First-principles data

amorphous SiO<sub>2</sub> dried to 1.4 free OH per nm², with strained Si atoms exposed, reaction Ru(tmm)(CO)3 → Ru(tmm)(CO)2* + CO (Ru(tmm)(CO)3 = tricarbonyl(trimethylenemethane)ruthenium) at a full inhibitor layer of aniline (bound by aniline → C6H6N* + H*; 1.4 per nm²), supercell area of 1.45 nm²; optB88-vdW//r2SCAN+rVV10 (remark: not checked against measurements; an unconfirmed saddle; one patch of a glass that a learned potential made; the slab has a lower form); apparent activation energy relative to the separated reactants: 0.88 eV; activation energy from the adsorbed state: 1.74 eV; change in transition-state energy on inhibition, inhibited minus uninhibited, most favourable site on each surface: -0.10 eV
clean Mo(110), reaction Mo(PhEt)2 → C16H19Mo* + H* (by C-H scission; Mo(PhEt)2 = bis(ethylbenzene)molybdenum) at a full inhibitor layer of butanethiol (bound by BuSH → C4H9S* + ½ H2; 5.9 per nm²), less one molecule per cell,, supercell area of 1.54 nm²; optB88-vdW//r2SCAN+rVV10 (remark: not checked against measurements; a structure isn't fully relaxed; an unconfirmed saddle); apparent activation energy relative to the separated reactants: 1.10 eV; change in transition-state energy on inhibition, inhibited minus uninhibited, most favourable site on each surface: 3.96 eV
clean W(110), reaction [C2H3O2]* + WCl5 → Cl* + [C2H3O2]WCl4* at a full inhibitor layer of acetic acid (bound by AcOH → C2H3O2* + ½ H2; 7.4 per nm²), supercell area of 1.48 nm²; rev-vdW-DF2//r2SCAN+rVV10 (remark: not checked against measurements; from a constrained structure, not a true saddle); apparent activation energy relative to the separated reactants: 3.17 eV
clean Ru(0001), reaction HfI4 → HfI3* + I* at a full inhibitor layer of ethanol (bound by EtOH → C2H5O* + ½ H2; 5.7 per nm²), less one molecule per cell,, supercell area of 1.57 nm²; rev-vdW-DF2//r2SCAN+rVV10 (remark: not checked against measurements; the inhibitors move aside, over an unknown barrier; the top may be a constrained point on the way into the layer); apparent activation energy relative to the separated reactants: -0.39 eV; change in transition-state energy on inhibition, inhibited minus uninhibited, most favourable site on each surface: 4.55 eV
Ta<sub>2</sub>O<sub>5</sub> glass, reaction Ta-O + HF → Ta-F + H-O of one molecule with one Ta-O bond, representative scissile bond of 2.07 Å, attacked Ta center 6-fold coordinated by O, departing O 3-fold by Ta, angled 106° and 106° from that bond; r2SCAN+rVV10 (remark: barely checked against measurements; a learned potential made the glass; other bonds change too; probably about 0.2 eV too low, to judge by coupled cluster on molecules; the search is unsure in glasses with a metal; the attacked bond doesn't fully break; a higher saddle may lie on the way); transition state energy E<sub>TS</sub> (referenced to the free gas and pristine glass): 1.31 eV; reaction barrier measured from the molecule's most stable state beside the bond: 1.61 eV
glassy AlOF, ligand transfer F* + AlCl(CH3)2 → CH3* + AlFCl(CH3), which hands CH3 to a top Al atom (originally bonded to 4 F and 2 O), cell area 1.39 nm²; RPBE//r2SCAN+rVV10 (remark: r2SCAN+rVV10 missed its lab check on barriers; a higher saddle may lie on the way; a lower path may exist; one site of one small amorphous model; the barrier may be largely the molecule's release from another site; the starting site has a lower form); E<sub>TS</sub> relative to the separated reactants: 1.97 eV; reverse barrier from the adsorbed products: 2.28 eV; maximum energy climb along the path through desorption, from any state to a later one: 3.06 eV
clean Cu(111), reaction [C5H4N]* + HfCl4 → Cl* + [C5H4N]HfCl3* at a full inhibitor layer of pyridine (bound by pyridine → C5H4N* + ½ H2; 4.7 per nm²), less one molecule per cell,, supercell area of 1.48 nm²; rev-vdW-DF2//r2SCAN+rVV10 (remark: not checked against measurements; from a constrained structure, not a true saddle); apparent activation energy relative to the separated reactants: 0.83 eV; activation energy from the adsorbed state: 1.43 eV
OH-terminated amorphous Al<sub>2</sub>O<sub>3</sub> (7.2 OH nm⁻²), reaction SiH2Cl2 → SiH2Cl* + Cl*, supercell area of 1.11 nm²; ωB97M-V//r2SCAN+rVV10 (remark: r2SCAN+rVV10 missed its lab check on barriers; one patch of a glass that a learned potential made; other bonds change too; the slab has a lower form); apparent activation energy relative to the separated reactants: -0.67 eV